DFT results

formula	space group	theory	remark	result
Ca4Ni3Ga	Pmm2	r²SCAN	-	C11 84.2 GPa; C12 28.0 GPa; C13 33.5 GPa; C22 65.6 GPa; C23 34.4 GPa; C33 58.4 GPa
Ta₆PtGa	Pm3̄, No. 200	r²SCAN	-	C11 404 GPa; C12 125 GPa; C44 80.0 GPa
SrMg₂Ga₆	Immm, No. 71	r²SCAN	-	C11 97.8 GPa; C12 22.7 GPa; C13 27.9 GPa; C22 101 GPa; C23 28.3 GPa; C33 144 GPa
niobium tin carbide MAX phase	-	r²SCAN	-	C11 262 GPa; C12 104 GPa; C13 136 GPa; C33 267 GPa; C44 105 GPa
W₂Ir₃B₅	Imm2, No. 44	r²SCAN	-	C44 202 GPa; C55 170 GPa; C66 194 GPa
SrSnO3	P21/m	r²SCAN	-	C11 125 GPa; C12 60.6 GPa; C13 50.1 GPa; C22 173 GPa; C23 46.9 GPa; C33 100 GPa
ThSe₂I₂	C2/m, No. 12	r²SCAN+rVV10	-	C44 6.6 GPa; C55 2.7 GPa; C66 14.2 GPa; C15 -1.1 GPa; C25 -1.2 GPa; C35 -1.1 GPa
InV₂O₆	P1̄, No. 2	r²SCAN+U	-	C24 -12.8 GPa; C25 5.8 GPa; C26 12.9 GPa; C34 -18.8 GPa; C35 -17.3 GPa; C36 33.8 GPa
CsKVS₃	C2/m, No. 12	r²SCAN+rVV10	-	C44 5.0 GPa; C55 16.1 GPa; C66 3.8 GPa; C15 8.2 GPa; C25 0.8 GPa; C35 -4.0 GPa
Au2S	Cmcm	r²SCAN	-	C44 23.2 GPa; C55 1.8 GPa; C66 3.6 GPa
La3AuIn3Ge2	P-62m	r²SCAN	-	C11 90.3 GPa; C12 58.7 GPa; C13 47.6 GPa; C33 128 GPa; C44 47.0 GPa
NbCoIrZn	F-43m	r²SCAN	-	C11 270 GPa; C12 191 GPa; C44 118 GPa
schmitterite (uranyl tellurite)	Pbcm, No. 57	r²SCAN+rVV10	-	C11 49.7 GPa; C12 17.0 GPa; C13 15.3 GPa; C22 68.0 GPa; C23 54.9 GPa; C33 181 GPa
CaFe₅As₃	P2₁/m, No. 11	r²SCAN	-	C46 -0.2 GPa
CaCuF₆	C2/m, No. 12	r²SCAN	elastically unstable	C11 42.5 GPa; C12 56.5 GPa; C13 39.3 GPa; C22 105 GPa; C23 62.9 GPa; C33 141 GPa
La₂Ir₅Ga₂	R3̄m, No. 166	r²SCAN	-	C11 300 GPa; C12 116 GPa; C13 130 GPa; C33 310 GPa; C44 67.6 GPa; C14 8.8 GPa